{"compound": "ZnS", "space_group": "F-43m, #216", "system": "tensile loading in the [110] direction, uniaxial stress state", "method": "r2SCAN meta-GGA", "lateral strain in the [001] direction at 15% elongation [%]": -10.4, "lateral strain in the [001] direction at 17.5% elongation [%]": -12.4, "lateral strain in the [001] direction at 20% elongation [%]": -14.3, "lateral strain in the [001] direction at 22.5% elongation [%]": -16.4, "lateral strain in the [001] direction at 25% elongation [%]": -18.3, "lateral strain in the [001] direction at 27.5% elongation [%]": -20.2}
{"compound": "NbN", "space_group": "Fm-3m", "system": "under a constant hydrostatic tension of 2 GPa, in tension along [111], other stresses relaxed, stress and strain counted from the hydrostatic state", "method": "r2SCAN meta-GGA", "remark": "in r2SCAN the structure is unstable, or nearly so, even before it's strained", "strain perpendicular to both the pulling direction and [1-10] at 1% axial extension [%]": -0.4, "strain perpendicular to both the pulling direction and [1-10] at 2.5% axial extension [%]": -1.0, "strain perpendicular to both the pulling direction and [1-10] at 5% axial extension [%]": -1.9, "strain perpendicular to both the pulling direction and [1-10] at 7.5% axial extension [%]": -2.8, "strain perpendicular to both the pulling direction and [1-10] at 10% axial extension [%]": -3.6, "strain perpendicular to both the pulling direction and [1-10] at 12.5% axial extension [%]": -4.6}
{"compound": "BAs", "space_group": "F-43m, #216", "system": "relaxed [111] tensile loading at a fixed hydrostatic pressure of 4 GPa, with the pressurized crystal as the stress and strain reference", "method": "r2SCAN meta-GGA", "strain perpendicular to both the pulling direction and [1-10] at 15% axial extension [%]": -0.8, "strain perpendicular to both the pulling direction and [1-10] at 17.5% axial extension [%]": -0.9, "strain perpendicular to both the pulling direction and [1-10] at 20% axial extension [%]": -0.9}
{"compound": "GeTe", "space_group": "R3m, #160", "system": "polar rhombohedral structure, in compression along [0001], other stresses relaxed", "method": "r2SCAN meta-GGA", "transverse strain ε_[2-1-10] under an applied compressive strain of 0.8% [%]": 0.1, "transverse strain ε_[2-1-10] under an applied compressive strain of 2% [%]": 0.3, "transverse strain ε_[2-1-10] under an applied compressive strain of 4% [%]": 0.7, "transverse strain ε_[2-1-10] under an applied compressive strain of 6% [%]": 1.1}